Calculated properties

* intermetallic Sr2CaAg2 (space group P4/mbm): DFT (r2SCAN) near-Fermi-level density of states (DOS, window half-width ≈ 0.4 eV) 0.641 states/eV per atom
* calcium palladium gallium silicide (Ca2Pd4Ga3Si) (space group P-4m2), Pt on the Pd site (site 1 of 3), doped with 12.5% platinum: DFT (LDA) near-Fermi-level density of states (DOS, window half-width ≈ 0.4 eV) 0.460 states/eV per atom